DFT results

Within HSE06 ΔSCF on r²SCAN+rVV10 geometries, a surface Hf atom (bonded to 6 O, and to N of the adsorbate; 1.8 Å below the adsorbate-free surface's top heavy atom) beside intact adsorbed HNMe2 on monoclinic HfO2(-111) hydroxylated to 2.3 bridged and 2.3 terminal OH groups/nm² (coverage 0.76 × 10¹⁴ cm⁻²) (remark: its lab check passed, but had no case like this; its calibration, in a metal, may not carry over; less sure for a transition metal in a compound) is found to have a Hf 4f7/2 binding energy (referenced to the vacuum level of the adsorbate-free surface, calibrated to one measured line) of 21.45 eV.